Simulation summary

| Formula | Symmetry | System | Functional | Remark | Result | expt. |
|---|---|---|---|---|---|---|
| Al2NP | P3m1 | +1% biaxial strain in the (0001) plane | PBEsol | - | volume per atom 15.2 Å^3/atom | - |
| galena (PbS) | Fm-3m | uniaxially strained by -1.5% along [110] | HSEsol | - | calculated energy gap 0.55 eV | unstrained PbS (galena, Fm-3m): band gap 0.4 eV |
| CdAgPO4 | I-4 | - | AM05 | - | ⟨ε_∞⟩ 3.161; directionally averaged long-wavelength refractive index 1.778; birefringence n_∥ − n_⊥ relative to the optic axis -0.039 | - |
| tetragonal SnAuIn | I4/mmm | - | MACE-MPA-0 (machine-learned potential) | - | E_f -0.10 eV atom⁻¹ | - |
| rhombohedral YLi2RbCl6 | R-3 | - | r²SCAN+D3(BJ)-ATM | - | calculated energy gap 5.80 eV | - |
| tetragonal AgSnSr2N | P4/mmm | - | PBEsol | without LO-TO splitting | highest Γ-point phonon frequency 350 cm-1 | - |
| Ba2AuO2Cl | R-3m | +2% biaxial strain in the (11-20) plane, other dimensions held | r2SCAN | - | ΔE vs. the undeformed cell 6.190 meV atom⁻¹; mean in-plane stress (negative in compression) 1.816 GPa | - |
| MnIrTe | F-43m | - | PBEsol | - | mass per unit volume 10.98 g/cm^3; average nearest-neighbour interatomic distance 2.640 Å; unit cell dimension a 6.097 Å; mean distance d_avg of the 8 nearest atoms from the Ir site 2.640 Å | - |
| trigonal Sb2AlAs3 | P-3m1 | - | HSE06 | - | calculated energy gap 0.00 eV | - |
| rhombohedral VCu3S3Se | R3m | uniaxially strained by +0.75% along [11-20] | B3LYP | - | calculated energy gap 2.24 eV | - |
| orthorhombic GaFe | Cmcm | - | HSE06 | not the ground state; without LO-TO splitting | highest Γ-point phonon frequency 276 cm-1 | - |
| tetragonal RuMoV2 | P4/mmm | - | HSE06 | - | volume per atom 13.6 Å^3/atom | - |
| hexagonal PdKCsGe2 | P-6m2 | - | rev-vdW-DF2 | - | volume per atom 43.6 Å^3/atom | - |
| CdZn3Te4 | P3m1 | - | TASK | - | calculated energy gap 2.19 eV | - |
| orthorhombic WS3 | Imma | - | PET-MAD-S 1.6 (machine-learned potential) | - | E_f -0.36 eV atom⁻¹ | - |
| monoclinic Pb2SiS4 | P21/m | - | r2SCAN | - | effective mass of electrons 0.39 m₀ | - |